Simulation summary

SiH3(NMe2) adsorbed on α-quartz SiO2(10-10) with 7.6 vicinal silanols per nm², coverage 0.76 per nm², intact / rev-vdW-DF2//r2SCAN+rVV10 (remark: the same calculation in r2SCAN+rVV10 missed its lab check) / adsorption energy E$_{ads}$ (negative = exothermic): -0.72 eV
amorphous In2O3, In atom (bonded to 5 O and 1 H; to 6 O without the defect; 2.08 Å from the defect) at an O vacancy holding one H (charge +1; as H on metal; the missing O was bonded to 4 In; nearest metals In at 2.1 Å, In at 2.1 Å, In at 2.4 Å, In at 2.5 Å and In at 3.5 Å) / r2SCAN (remark: such values missed their lab check, which had only other elements; a learned potential made the glass; the sign means little, as η is near 1) / ¹¹⁵In quadrupolar coupling constant C_Q: 157 MHz / quadrupole asymmetry parameter η: 0.97
bare (001) surface of monoclinic HfO$_2$, surface Hf atom (bonded to 4 O, and to 2 Cl of the adsorbate; 0.8 Å below the adsorbate-free surface's top heavy atom) beside intact adsorbed ZrCl4, surface coverage 0.95 nm⁻² / r2SCAN on r2SCAN+rVV10 geometries (remark: the surface is metastable, as it has a lower form; partly dissociated, with a bond stretched by over 18%; a bond of the surface opens) / Bader effective charge of hafnium in the ground state: 2.54 e / Bader charge on Hf in the core-hole state, including the charge of the hole: 2.65 e
β-Si$_3$N$_4$(0001) surface with 6.0 OH groups and 6.0 NH groups per nm², etch step (*N)2(*NH)Si(OH) + HF(g) + H2O(g) → (*N)(*NH)SiF(OH) + *NH + H2O(g) (HF breaking the Si-N back bond (to *N), with H2O as the proton's relay), 1.50 nm² supercell / rev-vdW-DF2//r2SCAN+rVV10 (remark: not checked against measurements; the surface is metastable, as it has a lower form) / combined adsorption energy E$_{ads}$ of both molecules in the pre-reaction complex (negative if favourable): -1.18 eV / reaction energy from separated reactants to separated products: 0.07 eV / reaction energy from separated reactants to separated products at the most favorable site found: -0.20 eV / ΔE (separated reactants → adsorbed products): -0.42 eV
a-InGaZnO (In:Ga:Zn = 5:1:3), O atom (bonded to 2 In, 1 Ga and 1 Zn; 3.97 Å from the defect) at an O vacancy holding two H (charge +2; as one H on metal and a hydroxyl; the missing O was bonded to 2 In, 1 Ga and 1 Zn; nearest metals In at 2.2 Å, Zn at 2.2 Å, In at 2.3 Å, Ga at 2.3 Å and In at 3.4 Å) / HSE06 on r2SCAN geometries (remark: such values missed their lab check; a learned potential made the glass) / ¹⁷O C_Q: 3.50 MHz
a shorted capacitor of wurtzite AlN (0001) between Pt(111) electrodes, 8 cation planes thick, fcc Pt strained to fit the film, single domain, with 1/3 F added for each outermost cation at its top interface, at the top electrode / PBEsol with a finer k-mesh on r2SCAN+rVV10 geometries (remark: the same calculation in r2SCAN+rVV10 missed its lab check; an electrode reconstructed; an interface reacted; includes any change in the interface's bonding) / ΔΦ$_B$ for electrons (P away from electrode − P toward electrode): 0.16 eV
unmodified NiAl (110) surface, ordered monolayer of the alcohol C12H26O (R-OH → RO* + ½ H2, R = dodecyl), 1-molecule cell, 4.33 molecules/nm² / optB88-vdW on rev-vdW-DF2 geometries (remark: this kind of calculation missed its lab check; such changes were mostly too negative; noisy by about 0.05 eV) / ΔΦ: -1.89 eV
intact Si–O bond near the interface between SiO$_2$ and Si(001), 0.5 Å into the Si from interface 1, total charge 0, reaction: Si-O + H2O → Si-OH + H-O / RPBE + transition-state theory with a kT/h prefactor (remark: one path at one site in one model; not checked against measurements) / log10 of the ZPE-corrected forward rate constant in s⁻¹ at 125 °C: -3.5 / log10 of the ZPE-corrected forward rate constant in s⁻¹ at 400 °C: 3.4 / log10 of the ZPE-corrected reverse rate constant in s⁻¹ at 125 °C: 6.2 / log10 of the ZPE-corrected reverse rate constant in s⁻¹ at 400 °C: 9.2
Mo(110) with an adatom, added Mo atom (originally bonded to 4 Mo) carrying 5 CO, 1.75 nm² cell / r2SCAN+rVV10 (remark: a ligand lies nearer to the terrace than to the adatom; a state may be metastable) / minimum Mo-surface bond length: 2.67 Å / number of remaining Mo–surface bonds: 4
rhombohedral LaAlO$_3$ [R$\bar{3}$c, No. 167], N$_{O}$-Si$_{Al}$ complex, charge state +1, C1 symmetry / HSE06 at r2SCAN's lattice / mean Si–O distance (defect Si to 5 O neighbours): 1.815 Å / length of the defect's N-Si bond: 1.840 Å
a-InGaZnO (In:Ga:Zn = 2:1:1), O atom (neighbours In at 2.10 Å (which has 6 O), In at 2.15 Å (5 O), In at 2.19 Å (4 O), In at 2.25 Å (5 O)), no defects, quench #7, broadening = 1 eV, energy calibrated to expt. ZnO peak / LAK with a full core hole on r2SCAN geometries (remark: not checked against measurements; a learned potential made the glass) / maximum cross-section σ$_{max}$ of the 1st of 5 O K-edge absorption peaks: 0.97 Mb / σ$_{peak}$ (O K-edge, 2nd of 5 peaks): 0.77 Mb / absolute height of the 3rd of 5 oxygen K-edge absorption peaks: 0.64 Mb / O K-edge XAS intensity at the top of peak 4 of 5 (as a cross section): 0.37 Mb / O K-edge XAS intensity at the top of peak 5 of 5 (as a cross section): 0.39 Mb
hydroxylated wurtzite ZnO(10$\bar{1}$0) with 3.0 terminal OH, 3.0 bridging OH and 3.0 H$_2$O per nm², N atom (in C4H13N2Si; bonded to 2 C and Si) of the adsorbed product of the step O-H* + SiH(NMe2)3 → O-SiH(NMe2)2* + HNMe2, surface coverage 0.75 nm⁻² / r2SCAN ΔSCF on r2SCAN+rVV10 geometries (remark: its lab check passed, but had no case like this; the product may have lower forms) / E$_B$(N 1s) (adsorbate-free surface E$_{vac}$ = 0, calibrated to one experimental line): 403.25 eV
WC [P$\bar{6}$m2, No. 187], vacancy-mediated Pd diffusion, substituting for W, as a complex with a vacant W site / PBEsol on r2SCAN geometries (remark: not checked against measurements) / solute–vacancy binding energy (positive = attractive): 0.85 eV
a-In-Ga-O (In:Ga = 2:1) containing an O_i defect, where the defect of charge 0 is a peroxide species, first O coordinated to Ga at 2.07 Å and In at 2.31 and 2.55 Å, second to In at 2.14 and 2.19 Å / HSE06 (remark: a learned potential made the glass; not checked against measurements, and a related check on crystals missed; a single hole may be bound too weakly; one site in one model) / (0/−) defect level below the bottom of the conduction band: 0.36 eV / (0/−) defect level above the top of the valence band: 2.08 eV
surface dissociation step Ti(CH$_3$)Cl$_3$* + * → Ti(CH$_3$)Cl$_2$* + Cl* on Si/Ti-terminated Ti$_5$Si$_3$(0001) / rev-vdW-DF2 (remark: the program warned about an electronic state; it probably has a faster way to split) / Ti-Cl bond length in the transition state (breaking bond): 2.68 Å / transition-state imaginary-mode wavenumber with immobile slab atoms, sign dropped: 54 cm-1 / net Bader charge of the adsorbate at the transition state: -0.72 e / zero-point energy correction to the forward activation energy: -0.03 eV
gaseous BHFCl, name: chlorofluoroborane / binary-encounter-Bethe (BEB) theory on G0W0 levels//ωB97X-D3(BJ) (remark: not checked against measurements) / ⟨σ$_{ion}$ v⟩ for Maxwellian electrons at kT_e = 2 eV: 5.4e-17 m³/s / ⟨σ$_{ion}$ v⟩ for Maxwellian electrons at kT_e = 3 eV: 6.5e-16 m³/s / ⟨σ$_{ion}$ v⟩ for Maxwellian electrons at kT_e = 5 eV: 5.6e-15 m³/s / ⟨σ$_{ion}$ v⟩ for Maxwellian electrons at kT_e = 10 eV: 3.6e-14 m³/s
1T-HfS$_2$ [P$\bar{3}$m1, No. 164], Cu$_{Hf}$ center / r2SCAN+rVV10 with HSE06 band edges (remark: less sure for a partly filled d or f shell; a lower state may be missing; this method missed its lab check) / (−/2−) defect level above the top of the valence band: 0.96 eV / (−/2−) defect level below the bottom of the conduction band: 0.89 eV / (2−/3−) defect level above the top of the valence band: 1.49 eV / (2−/3−) defect level below the bottom of the conduction band: 0.37 eV
amorphous InGaZnO4, O atom (bonded to 3 In; 3.11 Å from the defect) (the lower in coupling of 2 such) at an O vacancy with one H 2.6 Å away (charge -1; as H on metal; the missing O was bonded to 1 In, 1 Ga and 1 Zn; the metals nearest to the vacant site are In at 1.5 Å, Ga at 1.6 Å, Ga at 2.6 Å, Ga at 3.5 Å and Ga at 3.6 Å) / LAK on r2SCAN geometries (remark: such values missed their lab check; a learned potential made the glass; the structure isn't a minimum in HSE06; metals trap two of the electrons, and in HSE06 such forms are almost never as stable as charge +1) / ¹⁷O C_Q: 4.39 MHz
amorphous GaZnO_x (Ga/Zn = 1/1), O atom (neighbours Ga at 1.85 Å (which has 4 O), Ga at 1.96 Å (5 O), Zn at 2.03 Å (4 O)), no defects, quench #4, broadening = 1 eV, energy calibrated to expt. ZnO peak / r2SCAN with half a core hole (remark: such values missed their lab check; a learned potential made the glass) / O K-edge onset energy (σ = 0.25 Mb): 532.44 eV / intensity-weighted mean energy of the O K-edge absorption (528–548 eV): 538.70 eV / energy of the 1st of 2 peaks in the oxygen K-edge X-ray absorption spectrum: 537.4 eV / absorption peak position E$_{peak}$ at the O K edge (peak 2 of 2): 545.9 eV
NbC [Fm$\bar{3}$m, No. 225], Cr$_{i}$ center / optB86b-vdW on r2SCAN geometries (remark: not checked against measurements) / dissolution energy of Cr, referenced to bulk Cr: 5.78 eV
HfO2 on Si(001), Si atom (bonded to 1 P at 2.33 Å and 3 Si at 2.37 to 2.42 Å; bonded to the added P; 1.6 Å into the Si from the interface) at a Si dangling bond (backed by two Si and one O) with P in place of the Si (charge 0; 0.4 Å into the Si from the interface) in a stack / HSE06 ΔSCF (remark: atoms' shifts narrowly missed their lab check; one small model of the interface; the frozen core made Si's shifts 12% too large in test molecules) / Si 2p XPS chemical shift from the mean binding energy inside the defect-free silicon: 0.29 eV
cubic Y$_2$O$_3$, Fe$_{Y}$ center, charge +1, spin 2, on the Y site with 6 O at a mean 2.28 Å, about Ci symmetry, nucleus: O with 1 Fe at 2.24 Å and 3 Y at 2.24 to 2.29 Å, 2.24 Å from the atom with the most spin, mean of 2 alike / HSE06 / isotropic ¹⁷O hyperfine constant A$_{iso}$: -12.0 MHz / ¹⁷O anisotropic hfi parameter (A∥ − a)/2: -4.28 MHz / e²qQ/h for ¹⁷O: -2.69 MHz / η: 0.06 / integrated spin magnetization in the atom's Voronoi volume: 0.112 electrons / s contribution to the site's PAW-sphere spin magnetisation: 0.006 electrons
HCOOH* dissociation to COOH* and H* on the Ir(111) surface with 1.2 preadsorbed EtCp ligands per nm², 1.61 nm² surface supercell / harmonic transition-state theory on optB88-vdW//rev-vdW-DF2 (remark: the same calculation in rev-vdW-DF2 missed its lab check on clean surfaces' barriers) / decadic logarithm of the forward rate coefficient in s⁻¹ at 200 °C: 5.5 / decadic logarithm of the forward rate coefficient in s⁻¹ at 300 °C: 6.6 / decadic logarithm of the forward rate coefficient in s⁻¹ at 400 °C: 7.3 / 300 °C reverse rate constant per site at unit coverages, log10(k/s⁻¹): 1.0
Mn diffusion along the Σ7 (21-30)[0001] symmetric tilt grain boundary in hcp Ru / RPBE (remark: the same calculation in r2SCAN missed its lab check) / ΔE$_{seg}$ (reference: most stable solute site in bulk Ru, negative = segregation favored): -0.43 eV